When SrYSb (I4/mmm) is calculated with r2SCAN+rVV10, the mean Bader charge (Sr) is 1.33 e, the mean Bader charge (Y) is 0.80 e and the mean Bader charge (Sb) is -2.13 e. When C9H8O4S (P-1) is calculated with r2SCAN+rVV10, the bulk over shear modulus is 2.51, the longitudinal sound speed is 3.88 km/s, the transverse sound speed is 1.98 km/s, the mean sound speed is 2.22 km/s, the Debye temperature is 308 K and the minimum lattice thermal conductivity is 0.95 W/(m K). When Li2NbVS4 (P-6m2) is calculated with r2SCAN shifted to the HSE06 gap, the calculated onset above band gap is 0.39 eV, the onset of direct absorption at 10 per μm is 1.39 eV, the direct absorption at 589 nm is 17 per μm and the efficiency of an ideal solar cell 0.5 μm thick by direct absorption is 11.7 %. When LaPtCuSn2 (P21/m) is calculated with r2SCAN, the nearest neighbours (Cu–Sn) is 2.60 Å, the nearest neighbours (Pt–Sn) is 2.65 Å and the nearest neighbours (La–Cu) is 3.28 Å. When CeMnSi2 (Cmcm) is calculated with r2SCAN, the elastic constant (C44) is 63.1 GPa, the elastic constant (C55) is 71.4 GPa and the elastic constant (C66) is 76.8 GPa. When Sm3Ti3O8Se2 (P21/m) is calculated with r2SCAN+U, the electrons per atom (filled shells, Sm 5d) is 1.3, the band centre from the valence band top (filled shells, Sm 5d) is -4.01 eV, the electrons per atom (filled shells, Ti 3d) is 2.0, the band centre from the valence band top (filled shells, Ti 3d) is -4.90 eV, the electrons per atom (filled shells, O 2p) is 4.9 and the band centre from the valence band top (filled shells, O 2p) is -4.72 eV. When K6Co2O5 (P42/mnm) is calculated with r2SCAN+U, the energy above hull is 0.0 meV/atom and the density is 2.81 g/cm³. When SrMg2InSn (I4mm) is calculated with r2SCAN, the formation energy is -0.48 eV per atom. When Rb2PmDySe4 (P2/m) is calculated with r2SCAN+rVV10, the mean Bader charge (Rb) is 0.79 e, the mean Bader charge (Pm) is 1.88 e, the mean Bader charge (Dy) is 1.91 e and the mean Bader charge (Se) is -1.34 e. When YZn11Al (C2/m) is calculated with r2SCAN, the formation energy is -0.20 eV per atom. We ran r2SCAN on MgPtCuAu (Pmmm) and found that its resistivity times mean free path along worst axis is 22.9 ×10⁻¹⁶ Ω m². We ran r2SCAN+rVV10 on Pt3GeBi5 (P31m) and found that its mean Bader basin volume (Pt) is 22.1 Å³, its mean Bader basin volume (Ge) is 21.6 Å³ and its mean Bader basin volume (Bi) is 26.9 Å³. When barium rhenium hydride (P63/mmc) is calculated with r2SCAN, the bulk over shear modulus is 1.81, the longitudinal sound speed is 3.49 km/s, the transverse sound speed is 1.97 km/s, the mean sound speed is 2.19 km/s, the Debye temperature is 299 K and the minimum lattice thermal conductivity is 0.87 W/(m K). When FeNi3Pd (P-1) is calculated with r2SCAN, the site moments (Fe) is 3.18 μB. We ran r2SCAN on Re2N (P63/mmc) and found that its quadrupole coupling size (N) is 0.968 MHz and its highest NQR line (N) is 0.726 MHz. When Bi2ZnO4 (C2/m) is calculated with r2SCAN, the mean electron effective mass is 0.53 electron masses. When Ba2YCu5S6 (C2/m) is calculated with r2SCAN, the gap slope with pressure is -22.3 meV/GPa, the calculated gap slope with log volume is 1.34 eV, the calculated least direct gap slope with log volume is 0.83 eV and the hydrostatic bulk modulus is 60.0 GPa. When PbSnTe2 (P4/mmm) is calculated with r2SCAN+rVV10, the field gradient Vzz (Pb) is -0.32 ×10²¹ V/m², the field gradient's asymmetry (Pb) is 0.00, the field gradient Vzz (Sn) is 0.146 ×10²¹ V/m² and the field gradient's asymmetry (Sn) is 0.00. When GeClF3 (P21) is calculated with HSE06, the calculated least direct gap is 6.30 eV and the calculated band gap with spin-orbit coupling is 6.25 eV. When CsLiMoBr6 (C2) is calculated with r2SCAN+U+rVV10, the formation energy is -1.19 eV per atom. We ran r2SCAN on NbW5Mo4 (P4/mmm) and found that its interband ε2 (0.5 eV) is 60, its interband ε2 (0.75 eV) is 31, its interband ε2 (1 eV) is 28, its interband ε2 (1.25 eV) is 27, its interband ε2 (1.5 eV) is 29 and its interband ε2 (2 eV) is 27. We ran r2SCAN shifted to the HSE06 gap + SOC on Cs2Rb2ZnBi2 (R-3m) and found that its refractive index at long wavelengths is 2.51, its electronic permittivity is 6.32, its refractive index at 589 nm is 2.89, its birefringence at long wavelengths is 0.616, its birefringence at 589 nm is 0.870 and its onset of direct absorption at 1 per μm is 1.39 eV. We ran r2SCAN on Na4Pm3YS8 (R-3m) and found that its nearest neighbours (Y–S) is 2.77 Å, its nearest neighbours (Pm–S) is 2.82 Å and its nearest neighbours (Na–S) is 2.93 Å. We ran r2SCAN+rVV10 on alpha-Hf(HPO4)2·H2O and found that its energy above hull is 0.0 meV/atom, its cohesive energy is 5.28 eV/atom, its density is 3.80 g/cm³ and its formation energy with spin-orbit coupling is -2.228 eV/atom. We ran r2SCAN+rVV10 on C12H17NO4S (P21) and found that its bulk over shear modulus is 2.29, its longitudinal sound speed is 3.60 km/s, its transverse sound speed is 1.89 km/s, its mean sound speed is 2.12 km/s, its Debye temperature is 303 K and its minimum lattice thermal conductivity is 0.95 W/(m K). When MgPaBr6 (C2/m) is calculated with r2SCAN+rVV10, the formation energy is -1.65 eV per atom. We ran r2SCAN+U on Li4Ni3Fe(PO4)4 (Pm) and found that its other spins edge below the valence band top is 1.27 eV and its other spins edge above the conduction band bottom is 0.09 eV. When Sc2IrPt3Sn4 (P-4m2) is calculated with r2SCAN, the calculated band gap is 0.00 eV. When Na5SnP3 (P21/c) is calculated with r2SCAN, the energy above hull is 0.0 meV/atom, the cohesive energy is 2.59 eV/atom, the density is 2.66 g/cm³ and the formation energy with spin-orbit coupling is -0.499 eV/atom. We ran r2SCAN on Sr12Zn5In (Immm) and found that its volume is 38.4 Å³ per atom. When In3SnTe4 (I4/mmm) is calculated with r2SCAN+rVV10, the field gradient Vzz (Sn) is -1.10 ×10²¹ V/m² and the field gradient's asymmetry (Sn) is 0.00. We ran r2SCAN on RhIrIn2 (Fm-3m) and found that its volume is 16.6 Å³ per atom.